Crystal  System  Theory  Remark  Result
amorphous phase of InGaZnO₄ (3 K/ps quench)  metal atom (of those within 4 Å) whose 1s level changes most at an O vacancy (charge +2)  HSE06 on r²SCAN geometries  such values missed their lab check, which had only other elements; a learned potential made the glass; some sites include a lasting rearrangement of the glass  average absolute ¹¹⁵In quadrupole coupling constant C_Q over 15 sites occupied by In 282 MHz; minimum magnitude of the ¹¹⁵In quadrupolar coupling constant C_Q over 15 In sites 101 MHz; highest absolute value of C_Q(¹¹⁵In) across 15 sites occupied by indium 502 MHz; standard deviation (1σ) of the magnitude of the ¹¹⁵In quadrupolar coupling constant C_Q over 15 In sites 120 MHz; absolute value of C_Q(¹¹⁵In), averaged over the 5 sites with 4-fold oxygen coordination 299 MHz; absolute value of C_Q(¹¹⁵In), averaged over the 7 sites with 5-fold oxygen coordination 288 MHz
amorphous 10:1:1 indium-gallium-zinc oxide  nearest metal to an H on metal at interstitial H (charge -1)  r²SCAN  such values missed their lab check, which had only other elements; a learned potential made the glass; some sites aren't minima in HSE06; some sites include a lasting rearrangement of the glass; most sites probably have a lower form  average absolute ¹¹⁵In quadrupole coupling constant C_Q over 24 sites occupied by In 259 MHz; minimum magnitude of the ¹¹⁵In quadrupolar coupling constant C_Q over 24 In sites 146 MHz; highest absolute value of C_Q(¹¹⁵In) across 24 sites occupied by indium 384 MHz; standard deviation (1σ) of the magnitude of the ¹¹⁵In quadrupolar coupling constant C_Q over 24 In sites 60 MHz; ⟨abs(C_Q)⟩ of ¹¹⁵In over 10 sites bonded to 4 O and 1 H 284 MHz; ⟨abs(C_Q)⟩ of ¹¹⁵In over 14 sites bonded to 5 O and 1 H 241 MHz
amorphous 1:2:1 indium-gallium-zinc oxide  metal with a share of the trapped electrons at interstitial H (charge -1; with two electrons trapped on metals)  LAK on r²SCAN geometries  such values missed their lab check, which had only other elements; a learned potential made the glass; some sites may ionize in a larger cell; most sites include a lasting rearrangement of the glass; most sites are probably less stable than at charge +1  absolute value of C_Q(¹¹⁵In), averaged over the 4 sites with 5-fold oxygen coordination 334 MHz
amorphous In-Ga-Zn oxide (In:Ga:Zn = 4:2:3)  metal atom (of those within 4 Å) whose 1s level changes most at interstitial H (charge +1)  LAK on r²SCAN geometries  such values missed their lab check, which had only other elements; a learned potential made the glass; some sites aren't minima in HSE06; some sites include a lasting rearrangement of the glass  average absolute ¹¹⁵In quadrupole coupling constant C_Q over 10 sites occupied by In 194 MHz; minimum magnitude of the ¹¹⁵In quadrupolar coupling constant C_Q over 10 In sites 39 MHz; highest absolute value of C_Q(¹¹⁵In) across 10 sites occupied by indium 345 MHz; standard deviation (1σ) of the magnitude of the ¹¹⁵In quadrupolar coupling constant C_Q over 10 In sites 84 MHz; absolute value of C_Q(¹¹⁵In), averaged over the 6 sites with 5-fold oxygen coordination 198 MHz
glassy In₂O₃  metal atom (of those within 4 Å) whose 1s level changes most at an O vacancy (charge +2)  r²SCAN  such values missed their lab check, which had only other elements; a learned potential made the glass; some sites aren't minima in HSE06; some sites include a lasting rearrangement of the glass  average absolute ¹¹⁵In quadrupole coupling constant C_Q over 29 sites occupied by In 258 MHz; minimum magnitude of the ¹¹⁵In quadrupolar coupling constant C_Q over 29 In sites 108 MHz; highest absolute value of C_Q(¹¹⁵In) across 29 sites occupied by indium 382 MHz; standard deviation (1σ) of the magnitude of the ¹¹⁵In quadrupolar coupling constant C_Q over 29 In sites 74 MHz; absolute value of C_Q(¹¹⁵In), averaged over the 6 sites with 4-fold oxygen coordination 274 MHz; absolute value of C_Q(¹¹⁵In), averaged over the 21 sites with 5-fold oxygen coordination 264 MHz
amorphous In-Zn-O with In:Zn = 2:1  metal with a share of the trapped electrons at an O vacancy holding one H (charge -1; with two electrons trapped on metals)  LAK on r²SCAN geometries  such values missed their lab check, which had only other elements; a learned potential made the glass; most sites may ionize in a larger cell; some sites aren't minima in HSE06; some sites include a lasting rearrangement of the glass; most sites are probably less stable than at charge +1  average absolute ¹¹⁵In quadrupole coupling constant C_Q over 32 sites occupied by In 246 MHz; minimum magnitude of the ¹¹⁵In quadrupolar coupling constant C_Q over 32 In sites 104 MHz; highest absolute value of C_Q(¹¹⁵In) across 32 sites occupied by indium 507 MHz; standard deviation (1σ) of the magnitude of the ¹¹⁵In quadrupolar coupling constant C_Q over 32 In sites 90 MHz; absolute value of C_Q(¹¹⁵In), averaged over the 5 sites with 3-fold oxygen coordination 321 MHz; ⟨abs(C_Q)⟩ of ¹¹⁵In over 8 sites bonded to 3 O and 1 H 241 MHz